Calculated properties

Task: estimate the SevenNet-l3i5 (machine-learned potential) result for Ge2MgO5 (space group Cmcm).
Answer: bulk elastic modulus 159 GPa

Task: estimate the BEEF-vdW result for CsCaP (space group P4/nmm) (-0.5% biaxial strain in the (001) plane).
Answer: E(ε) − E(0) 0.268 meV atom⁻¹ and average in-plane stress (tensile positive) -0.218 GPa

Task: estimate the LDA result for graphite (C) (space group P6_3/mmc) (ε_[1-100] = +2%, uniaxial).
Answer: calculated bandgap energy 0.0 eV
Experimentally, unstrained C (graphite, P63/mmc) has a band gap of 0.0 eV (0 K).

Q: What does r²SCAN+D3(BJ)-ATM give for BeO2 (space group Pa-3) ((001) plane strained biaxially by +2%, remaining dimensions unchanged)?
A: The frequency of the lowest Γ-point optical mode (negative values denote imaginary frequencies) is 257.1 cm-1, the direction-averaged optical dielectric constant is 3.512 and the directionally averaged long-wavelength refractive index is 1.874.